Calculated properties

Calculations on Zn3Al2Ge3N8 (Pm) (-0.8% uniaxial strain along [100]) with PBEsol yield a longest Ge bond length in the first coordination shell of 1.980 Å and a mean transverse strain ε_trans of 0.285 %.
With PBE, we obtain for Ir2GeSi (P21) (-0.75% biaxial strain in the (001) plane) a longest Ge bond length in the first coordination shell of 3.044 Å and an ε⊥ (normal to the (001) plane) of 0.920 %.
With r²SCAN, we obtain for SnGeSi2O8 (Immm) a longest Ge bond length in the first coordination shell of 1.999 Å.
Calculations on Ni4SiGe3 (Pm) (under uniaxial strain of -1% in the [010] direction) with r²SCAN yield a longest Ge bond length in the first coordination shell of 2.791 Å and a mean transverse strain ε_trans of 0.365 %.
With PBEsol, we obtain for ZrGe2SiO8 (Cmmm) a longest Ge bond length in the first coordination shell of 1.934 Å.
Calculations on monoclinic CoGe (+4.5% (001) biaxial strain) with PBE yield a longest Ge bond length in the first coordination shell of 2.675 Å and an ε⊥ (normal to the (001) plane) of -2.573 %.
Calculations on SiGe (Pmma) with PBE yield a longest Ge bond length in the first coordination shell of 2.467 Å.
Calculations on SnGeSc2Sb2S8 (C222) with PBEsol yield a longest Ge bond length in the first coordination shell of 2.813 Å.